Computed values

A Ga atom (bonded to 5 O at 1.85 to 2.12 Å) in a-InGaZnO$_4$ cooled at a rate of 270 × 10¹² K/s (defect-free, quenched sample 8) was studied in r2SCAN with semicore states (remark: such values missed their lab check; a learned potential made the glass), where its nuclear quadrupole coupling constant C_Q of ⁷¹Ga equals -31.5 MHz.
Within r2SCAN+rVV10, an anatase TiO$_2$ supercell of 8 formula units with 1 Y and 1 P substituting for Ti (lowest arrangement found, stress-free, space group Cm) (remark: not checked against measurements; the anatase cell is partly reconstructed) is found to have a shortest cell length of 3.525 Å, an intermediate unit-cell dimension of 3.771 Å, a longest cell parameter of 10.377 Å, a volume per f.u. of 34.20 Å3 and a maximum ionic displacement relative to the ideal sites of 1.14 Å.
Within LDA on r2SCAN+rVV10 geometries, an unsupported (001) nanosheet comprising 6 cationic layers of t-HfO$_2$ (P42/nmc) (indexed on a 3.6 × 3.6 × 5.2 Å cell, at +3% biaxial strain, bare, held to its symmetry) (remark: not checked against measurements; keeps its phase only while its symmetry is held) is found to have a surface energy σ (mean of both faces, relative to the equally strained crystal) of 1.7 J m⁻², an energy with respect to strain-free monoclinic bulk (P21/c) of 757.0 meV per cation and a size of the vacuum-level shift from one face to the other of 0.00 eV.
Within r2SCAN meta-GGA, intergranular diffusion of In along the Σ9 (221)[1$\bar{1}$0] symmetric tilt boundary in fcc Cu (remark: this method missed its lab check) is found to have a diffusion barrier of the In_CuV_Cu pair along [1$\bar{1}$0] of 0.87 eV and an E$_m$(In_i) along [1$\bar{1}$0], interstitial or interstitialcy of 0.52 eV.
the gas-phase ion-pair formation e⁻ + SiCpCl3 → SiCpCl2⁺ + Cl⁻ + e⁻ was studied in B2GP-PLYP-D3(BJ)//ωB97X-D3(BJ) (remark: not checked against measurements), where its E$_{th}$ (thermochemical, 0 K) equals 7.63 eV.
Within B2GP-PLYP-D3(BJ)//ωB97X-D3(BJ), the process OsBr(g) + e⁻ → Os⁺(g) + Br(g) + 2e⁻ (remark: not checked against measurements; includes a large, rough spin-orbit shift) is found to have an E$_{th}$ (thermochemical, 0 K) of 11.42 eV.
An O atom (neighbours Ga at 1.83 Å (which has 4 O), Ga at 1.84 Å (3 O), Zn at 2.07 Å (5 O); 3.01 Å from the defect) at an O vacancy (charge +1; the missing O was bonded to 3 Ga; nearest metals Ga at 1.8 Å, Ga at 1.8 Å, Ga at 2.6 Å, Ga at 3.5 Å and Ga at 3.5 Å) in non-crystalline Ga-Zn oxide of metal composition Ga:Zn = 2:1 was studied in r2SCAN meta-GGA (remark: not checked against measurements; a learned potential made the glass; this form is never the stable one in HSE06), where its isotropic component of the ¹⁷O hyperfine tensor equals -52.4 MHz, its smallest-magnitude principal value of the ¹⁷O hyperfine tensor equals -41.0 MHz, its ¹⁷O hyperfine tensor eigenvalue of second-largest magnitude equals -41.4 MHz and its ¹⁷O hyperfine tensor eigenvalue of greatest magnitude equals -74.7 MHz.
Within r2SCAN-D4//rev-vdW-DF2, solid Zr2(C6H15NSi)2(NMe2)4 (C6H15NSi has SMILES CC(C)(C)[Si](C)(C)[N-2]) (molecular crystal, space group P21/c, 2 formula units per primitive cell) (remark: the same calculation in rev-vdW-DF2 missed its lab check on differences between like compounds; melting and decomposition are ignored; this method overstates metal-organics' vapor pressures, on average over tenfold; a very soft mode may overstate the entropy and pressure) is found to have a log₁₀(P$_{sat}$/Pa) at 25 °C of -3.0, a log₁₀(P$_{sat}$/Pa) at 100 °C of 1.6, a log₁₀(P$_{sat}$/Pa) at 150 °C of 3.8, a log₁₀(P$_{sat}$/Pa) at 200 °C of 5.5 and an equilibrium sublimation temperature at p = 1 Torr of 383 K.
Within LAK on r2SCAN geometries, an O atom (neighbours Ga at 1.78 Å (which has 4 O), Ga at 1.78 Å (3 O); 3.3 Å from the defect) at an O vacancy (charge +1; the missing O was bonded to 4 Ga; nearest metals Ga at 1.7 Å, Ga at 2.1 Å, Ga at 2.2 Å, Ga at 2.3 Å and Ga at 3.3 Å) in Ga$_2$O$_3$ in the amorphous state (remark: not checked against measurements; a learned potential made the glass; this form is never the stable one in HSE06) is found to have an isotropic component of the ¹⁷O hyperfine tensor of -30.3 MHz, a smallest-magnitude principal value of the ¹⁷O hyperfine tensor of -19.2 MHz, a ¹⁷O hyperfine tensor eigenvalue of second-largest magnitude of -20.0 MHz and a ¹⁷O hyperfine tensor eigenvalue of greatest magnitude of -51.8 MHz.
The reaction pyridine → C5H4N* + H* (by C-H scission) on disordered RuO$_2$/Ru(0001) with 3.8 OH nm⁻², a stand-in for ruthenium's native oxide (1.57 nm² cell) was studied in RPBE//r2SCAN+rVV10 (remark: r2SCAN+rVV10 missed its lab check on barriers; its electronic state is in doubt; one patch of a glass that a learned potential made), where its ΔE‡ relative to the separated reactants equals 1.64 eV.
the 180° wall between polar domains on the (31$\bar{4}$0) plane of wurtzite CuI (an IDB* with a kink every 3½ cells, whose step moves those kinks) was studied in HSE06 on r2SCAN+rVV10 geometries (remark: not checked against measurements; small changes of the gap are unreliable), where its computed E$_{gap}$ (of a single domain, on the supercell's k-mesh) equals 2.6 eV, its computed E$_{gap}$ (with the walls, on the supercell's k-mesh) equals 2.6 eV, its valence band maximum relative to that of a single domain equals -0.04 eV and its conduction band minimum relative to that of a single domain equals -0.09 eV.
amorphous-phase Co$_{65}$Al$_{35}$ (melt-quenched, begun with parallel moments, atoms at rest, two spin channels in parallel) was studied in r2SCAN + Kubo-Greenwood on PBEsol geometries (remark: the same calculation in PBEsol missed its lab check on glasses; spin mixing could raise it; one sample is partly crystalline; this functional tends to overestimate metals' moments; a learned potential made the glass), where its residual dc resistivity equals 94.2 uOhm cm.
Within r2SCAN+rVV10, a C atom (bonded to 3 H and Ga, and to Ti of the surface; one of 2 alike) of intact adsorbed GaMe3 on clean C54-TiSi$_2$(001) slab (coverage 0.64 per nm²) (remark: the thin slab distorts; the surface is metastable, as it has a lower form; at best metastable, as a reacted form is lower) is found to have a d$_{min}$(C–H) of 1.09 Å, a largest bonded C–H distance of 1.11 Å, a bond distance R(C–Ga) of 2.04 Å, an adsorbate–surface C–Ti bond length of 2.62 Å and a vertical offset Δz from the highest non-H atom of the pre-adsorption surface of 2.6 Å.
Within rev-vdW-DF2, BH2 adsorbed on Mo(111) (remark: this method missed its lab check) is found to have a formation energy w.r.t. BH$_3$(g) + H$_2$(g) of -2.52 eV.
CH$_3$NCH$_2$ on the Ru/Si-terminated CsCl-type RuSi(110) surface was studied in r2SCAN+rVV10//rev-vdW-DF2 (remark: the same calculation in rev-vdW-DF2 missed its lab check on binding energies), where its harmonic-oscillator adsorption free energy at 10 Pa, 200 °C equals 0.03 eV, its harmonic-oscillator adsorption free energy at 10 Pa, 300 °C equals 0.31 eV and its harmonic-oscillator adsorption free energy at 10 Pa, 400 °C equals 0.59 eV.
the gas-phase ion-pair formation e⁻ + SiMeEt → SiMe⁺ + C2H5⁻ + e⁻ was studied in B2GP-PLYP-D3(BJ)//ωB97X-D3(BJ) (remark: not checked against measurements), where its E$_{th}$ (thermochemical, 0 K) equals 10.20 eV.
Within a collision-limit estimate on ωB97M(2)//PBE0-D3(BJ), the gas-phase reaction [TaI5]2 → 2 TaI5 (remark: not checked against measurements) is found to have a log10 of the upper-bound first-order rate constant (s⁻¹) in the high-pressure limit at 200 °C of 10.7 and a log10 of the upper-bound first-order rate constant (s⁻¹) in the high-pressure limit at 300 °C of 12.4.
Within transition-state theory with Eckart tunneling on PBE0-D3(BJ)//ωB97X-D3(BJ), the formation of MoH(OH)Cl$_3$ from MoOCl$_3$ and H$_2$ via gas-phase addition (remark: not checked against measurements; may be far slower at low pressure) is found to have a log₁₀ of the rate coefficient in cm³ molecule⁻¹ s⁻¹ at 100 °C in the high-pressure limit of -32.9, a log₁₀ of the rate coefficient in cm³ molecule⁻¹ s⁻¹ at 200 °C in the high-pressure limit of -28.7, a log₁₀ of the rate coefficient in cm³ molecule⁻¹ s⁻¹ at 300 °C in the high-pressure limit of -26.0 and a log₁₀ of the rate coefficient in cm³ molecule⁻¹ s⁻¹ at 400 °C in the high-pressure limit of -24.0.
the reaction HCN* → CH* + N* on Co(0001) was studied in RPBE//rev-vdW-DF2, where its energy barrier for the surface reaction from the adsorbed initial state equals 1.31 eV and its transition-state energy referenced to the vapor-phase reactant equals 0.30 eV.
Within HSE06 on r2SCAN+rVV10 geometries, the Ga$_2$S$_3$/Ga$_2$S$_3$ bilayer with α-In$_2$Se$_3$-type layers, sixfold sides facing each other and stacking sequence AbBcA BaCcB (sites lettered from the bottom, anions in capitals) (remark: not checked against measurements) is found to have a VBM with respect to the top-side vacuum level (at 0.31 of the way from Γ to M) of -5.811 eV, a proportion of the valence-band-edge state localised in layer 1 from the bottom of 59 %, a proportion of the valence-band-edge state localised in layer 2 from the bottom of 41 %, an E$_{CBM}$ at M w.r.t. the vacuum above the top surface of -3.147 eV, a CBM weight on layer 1 from the bottom of 38 % and a CBM weight on layer 2 from the bottom of 62 %.
an extra Ru atom in amorphous SiOCN with 11% H (charge +2, Fermi level at mid-gap, mean over cells' lowest sites) was studied in HSE06 on r2SCAN geometries (remark: not checked against measurements; the glass is a bond-switching model), where its E$_{sol}$ vs. isolated Ru atom equals -0.02 eV.
Within transition-state theory on optB88-vdW//r2SCAN+rVV10, the reaction OctSH → C8H17S* + H* (by S-H scission; OctSH = 1-octanethiol) on non-crystalline Al$_2$O$_3$ with 7.2 surface OH groups per square nanometer (2.22 nm² cell, gas at 10 Pa) (remark: r2SCAN+rVV10 missed its lab check on sticking probabilities; one patch of a glass that a learned potential made; the slab has a lower form; with estimated vibrations) is found to have a lg(k/s⁻¹) for the reaction starting from the adsorbed state, 250 °C of 6.1.
Within r2SCAN on r2SCAN+rVV10 geometries, one Cl2 molecule in densified amorphous SiO2 (at one cell's bottleneck, in a ring of 10 Si and 10 O atoms, centred 2.14 Å from the nearest atom of the undisturbed glass, closest contact Cl to O 2.39 Å) (remark: not checked against measurements; the glass is a bond-switching model; for the intact gas, which may also react with the glass) is found to have an activation energy for permeation, from the gas phase to the top of the easiest path through the glass of 3.31 eV and an E$_a$ for diffusion (highest transition state on the easiest route through the glass vs. the most stable site) of 3.02 eV.
Within r2SCAN meta-GGA, an O atom (bonded to 2 In and 2 Zn; 3.28 Å from the defect) at an O vacancy holding two H (charge +2; as one H on metal and a hydroxyl; the missing O was bonded to 4 In and 1 Zn; nearest metals Zn at 2.0 Å, In at 2.3 Å, In at 2.6 Å, In at 2.7 Å and In at 2.8 Å) in non-crystalline In-Zn oxide of metal composition In:Zn = 5:1 (remark: not checked against measurements; a learned potential made the glass; without the cell's charged background, about 0.2 eV higher per unit of positive charge; with the core hole its sign may differ) is found to have an initial-state oxygen 1s core-electron binding energy minus its mean value in the film without defects of 0.14 eV and an initial-state chemical shift of the O 1s XPS binding energy from the same atom's defect-free value of 0.21 eV.
Within r2SCAN meta-GGA, (111) cleavage through a layer of substitutional Be on Rh sites in cubic Rh (elemental rhodium) [No. 225] (4.0 Be per nm² or 1 per 4 primitive cells of the plane, neutral cell, cut between atomic planes 2.19 Å apart, with Be on the relaxed surface after cleaving) is found to have an electron work function (of the face with Be) of 4.9 eV.
cleavage of the SbS–S bond in gas-phase SbS$_2$ was studied in ωB97M-V//ωB97X-D3(BJ) (remark: not checked against measurements), where its D_0 equals 2.34 eV.
The reaction Hf(NMe2)4 → Hf(NMe2)3* + NMe2* (Hf(NMe2)4 = tetrakis(dimethylamido)hafnium) at a full inhibitor layer of trimethoxy(propyl)silane (bound by Si(nPr)(OMe)3 → SiC6H15O3* + ½ H2; 1.8 per nm²) on clean Pt(111) (1.67 nm² cell) was studied in r2SCAN+rVV10 (remark: an unconfirmed saddle), where its q$_{Bader}$ of the reacting Pt atom at the transition state equals 0.06 e, its q$_{Bader}$ of the reacting Hf atom at the transition state equals 2.48 e and its q$_{Bader}$ of the reacting N atom at the transition state equals -1.09 e.
Within harmonic transition-state theory on optB88-vdW//rev-vdW-DF2, the reaction RuO(dmpd)* → RuO* + dmpd* on Ru(10-15) (dmpd: 2,4-dimethylpentadienyl) (remark: the same calculation in rev-vdW-DF2 missed its lab check on barriers) is found to have a log10(k$_1$/s⁻¹), forward step, T = 200 °C of 9.6, a log10(k$_1$/s⁻¹), forward step, T = 300 °C of 10.2, a log10(k$_1$/s⁻¹), forward step, T = 400 °C of 10.6 and a lg(k$_{rev}$/s⁻¹) at 300 °C, site-normalised, unit coverages of 3.9.
Within r2SCAN meta-GGA, the Σ3 (111) symmetric tilt grain boundary about the [1$\bar{1}$0] axis in CsCl-type NiAl, with Cu substituting for Al (3.52 solute atoms per nm²) (remark: the solute's site lies off the boundary plane) is found to have a minimum Cu-Ni distance of 2.36 Å, a minimum Cu-Al distance of 2.77 Å, a Bader partial charge on the Cu solute of -0.13 e and a GB expansion along the plane normal, referenced to the clean GB of -0.02 Å.
Within PBEsol + defect scattering theory, the point defect Al$_{\mathrm{i}}$ in cubic NiSi$_2$ (nickel disilicide) [No. 225] (remark: not checked against measurements; the real crystal may never be dilute in its defects; may not be converged with the cell's size) is found to have a residual resistivity increase per at.% of defects, dilute limit of 4.59 μΩ cm per at.%.
An H atom (of a hydroxyl; nearest O at 1.010 and 1.50 Å; its O has In at 2.08 Å (which has 6 O), In at 2.18 Å (5 O), Zn at 2.27 Å (5 O)) at interstitial H (charge +1; as a hydroxyl; nearest metals Zn at 2.5 Å, Zn at 2.5 Å, In at 2.5 Å, Ga at 2.8 Å and Ga at 2.8 Å) in a-InGaZnO (In:Ga:Zn = 4:2:3) was studied in LAK on r2SCAN geometries (remark: such values missed their lab check, which had only other elements; a learned potential made the glass), where its ²H C_Q equals 0.168 MHz and its electric-field-gradient (EFG) asymmetry η equals 0.13.
The removal of one surface atom as SiHCl2(g) on Si(110), with one H on each top Si atom, after adsorbing 4.8 HCl per nm² (1.25 nm² cell) was studied in rev-vdW-DF2//r2SCAN+rVV10 (remark: not checked against measurements; a rebuilt layer, which a real surface needn't reach; an upper bound), where its ΔE$_{rem}$ (minimum over sites found, any ligands supplied by the surface) equals 2.89 eV.